Computed values

1. monoclinic Al7InN8 (Cm), Ir_In, ordered alloy: r2SCAN (remark: the spin is unsure) local magnetic moment on the Ir atom in charge state 0, within its PAW sphere 1.08 Bohr magnetons, local magnetic moment on the Ir atom in charge state -1, within its PAW sphere 1.70 Bohr magnetons, local magnetic moment on the Ir atom in charge state -2, within its PAW sphere 1.14 Bohr magnetons